Simulation summary

uncharged aqueous species [MoF(OH)3(H2O)2], oct., spin mult. 3
functional: B3LYP-D4/C-PCM with 12 explicit outer waters
mean bond length ⟨Mo–F⟩: 2.023 Å
average Mo–O distance to the hydroxo ligands: 1.950 Å
average Mo–O distance to the coordinated water molecules: 2.228 Å
number of hydrogen bonds accepted from the solute by outer-shell water molecules: 6
number of solute–outer water hydrogen bonds with the solute as acceptor: 6

rhombohedral BaTiO3 in R3m, Cr on Ba's site
functional: DFT-r2SCAN
Bader charge of the Cr atom in charge state +4: 2.22 e
Bader charge of the Cr atom in charge state +3: 2.09 e
Bader charge of the Cr atom in charge state +1: 1.81 e
Bader charge of the Cr atom in charge state 0: 1.42 e

a-Al2O3-coated a-SiO2, model's 15 O atoms bonded to two Al and one Si in the amorphous SiO2 in a stack
functional: PBEsol on HSE06 geometries
remark: atoms' shifts narrowly missed their lab check; one small model of the interface; includes this model's interface dipole
mean initial-state O 1s BE shift vs. the mean line inside the a-Al2O3: 0.64 eV
minimum initial-state ΔBE(O 1s) vs. mean line in the a-Al2O3 interior: -0.01 eV
maximum initial-state O 1s XPS chemical shift, measured from the mean peak position inside the amorphous Al2O3: 1.59 eV

bare TiN(100) surface, reaction [C5H4N]* + Mo(PhEt)2 → [C5H4N]Mo(PhEt)* + PhEt (Mo(PhEt)2 = bis(ethylbenzene)molybdenum) at a full inhibitor layer of pyridine (bound by pyridine → C5H4N* + ½ H2; 4.5 per nm²), less one molecule per cell,, surface cell area 1.78 nm²
functional: optB88-vdW//r²SCAN+rVV10
remark: not checked against measurements; a structure isn't fully relaxed; from a constrained structure, not a true saddle
apparent barrier (transition state vs. separated reactants): 1.67 eV

H-decorated O vacancy near the interface of amorphous SiO2 on amorphous InGaZnO4 (interface model 2), at a depth of 3.2 Å in amorphous InGaZnO4 from interface 1
functional: DFT-HSE06
remark: one site in one model; one charge is only metastable; the glass itself may hold the carrier; the passivant doesn't stay bonded at the defect; includes a wider rearrangement of the stack; an unsure charge correction; this method missed its lab check
E(+3/+1) − E_V, with E_V of amorphous InGaZnO4: 2.68 eV

amorphous In-Zn oxide (In:Zn = 1:5), O atom (neighbours Zn at 1.95 Å (which has 4 O), Zn at 2.04 Å (5 O), Zn at 2.05 Å (4 O), Zn at 2.11 Å (4 O); 1.92 Å from the defect) at an O vacancy (charge +2; the missing O was bonded to 4 Zn; nearest metals Zn at 1.9 Å, Zn at 2.0 Å, Zn at 2.1 Å, Zn at 2.5 Å and Zn at 2.9 Å)
functional: DFT-r2SCAN
remark: such values missed their lab check; a learned potential made the glass
nuclear quadrupole coupling constant C_Q of ¹⁷O: 1.56 MHz
asymmetry η_Q of the quadrupole coupling tensor: 0.48

amorphous In-Ga-Zn-O (In:Ga:Zn = 2:1:3), metal atom (of those within 4 Å) whose 1s level changes most at an O vacancy (charge +2)
functional: r²SCAN ΔSCF
remark: not checked against measurements; a learned potential made the glass; some sites include a lasting rearrangement of the glass
1σ spread of the Zn 2p core-level binding-energy shift over 4 sites where that atom is Zn: 0.43 eV

Cu2O(100) surface bearing 5.6 bridging OH groups per nm², representing the native oxide of copper, reaction HfCp2Me2 → Hf(C5H5)2Me* + Me* (with one of the surface's OH pulled off it and onto the Hf in the product's settled form, so that the unit has no bond to the surface; HfCp2Me2 = bis(cyclopentadienyl)dimethylhafnium), surface cell area 1.43 nm²
functional: optB88-vdW//r²SCAN+rVV10
remark: not checked against measurements; a product has no bond to the surface, and might desorb
ΔE, separated reactants → adsorbed products, annealed surface: -1.84 eV

aqueous-phase reaction between OH⁻ and SiH2(OSiH3)–OSiH3 (hydrogen silsesquioxane cluster model) that breaks the Si–O bond, associative pathway, 3 additional explicit waters, etchant concentration 1 mol/L
functional: LC-ωPBE-D3(BJ)/SMD//B3LYP-D4
remark: this method missed its lab check
complexation free energy at 25 °C (reactant complex minus separated reactants): 40.7 kJ mol⁻¹
free energy of TS1 (Si–O formation with H transfer) relative to the isolated reactants at 25 °C: 43.7 kJ mol⁻¹
ΔG of the adduct intermediate with respect to the separate reactants at 25 °C: 6.5 kJ mol⁻¹
ΔG_TS2 relative to the free reactants (Si-O breaking, T = 25 °C): 24.5 kJ mol⁻¹
product-complex free energy at 25 °C, referenced to the free reactants: -4.7 kJ mol⁻¹

an O vacancy near the interface of amorphous HfO2 on amorphous SiO2, 5.4 Å into the amorphous SiO2 from interface 1, total charge 0, reaction: Si-Si + H2 → Si-H + H-Si
functional: DFT-HSE06
remark: one path at one site in one model; the products have a lower arrangement; not checked against measurements
final-state energy relative to the isolated neutral site and gas-phase H2: 1.57 eV

a-SiO2 (4.1 OH/nm²), reaction OH* + HCOOH → O2CH* + H2O, surface cell area 1.45 nm²
functional: r²SCAN+rVV10
remark: not checked against measurements; one patch of a glass that a learned potential made; other bonds change too; the slab has a lower form
reaction energy with the products still adsorbed, referenced to the separated reactants: -0.47 eV
ΔE_rxn (separated reactants → separated products): 0.10 eV
energy cost of desorbing the volatile by-product: 0.57 eV

orthorhombic NiSi in Pnma, #62, randomly distributed H interstitials, c = 3.1/100 per lattice site
functional: DFT-PBEsol
density: 6.06 g/cm^3
relative volume difference from the pristine crystal with the same number of sites (uncertain by 0.5 percentage points or more): 0.6 %